monoclinic Hf1 O8 Si1 Zr2 in Pm
functional: r2SCAN
V/N: 12 Å3/atom

LaPd2Si in R-3m
functional: SevenNet-0 (machine-learned potential)
V/N: 21 Å3/atom

cubic perovskite BaMoO₃ in Pm3̄m, P = 10 GPa
functional: PET-MAD-S 1.6 (machine-learned potential)
V/N: 12 Å3/atom

CrCo2Si in Fm-3m
functional: vdW-DF-cx
V/N: 11 Å3/atom